Calculations on Fe2 Ni4 Y3 (C2/m) with r2SCAN meta-GGA yield a D(E_F) of 0.66 per eV per atom.
With r2SCAN meta-GGA, we obtain for Ni2 Sc4 Sn5 (P2/m) a D(E_F) of 0.50 per eV per atom.
Calculations on antiperovskite Ni3InN with r2SCAN meta-GGA yield a D(E_F) of 0.30 per eV per atom.
With r2SCAN meta-GGA, we obtain for Al1 Pt2 Sc1 Sr1 (I-4m2) a D(E_F) of 0.58 per eV per atom.